First-principles data

CoPd2(001) slab in I4/mmm, 5.5 Å thin film
functional: SOGGA
calculated band gap E_g: 0.0 eV

ordered Cd0.2Zn0.8Se0.6Te0.4(010) slab in Imm2, 6.3 Å thin film
functional: r²SCAN
calculated band gap E_g: 1.6 eV

Au12Ge(001) slab in Im-3, 7.7 Å thin film
functional: HISS
calculated band gap E_g: 0.0 eV

Cd3AlGa2As3Se3 in Cm
functional: r²SCAN
calculated band gap E_g: 1.0 eV

TlCrO2Cl2 in Pmm2
functional: HSE06
calculated band gap E_g: 2.6 eV

La2RuAlO6(11-20) slab in R-3, 11.1 Å thin film
functional: HSE06
calculated band gap E_g: 1.8 eV

MgHfZn in P4/nmm, (100) surface, 8.0 Å film
functional: PBEsol
calculated band gap E_g: 0.0 eV

BaCd, (110) slab, approximately 9 Å thick
functional: HSE06
calculated band gap E_g: 0.0 eV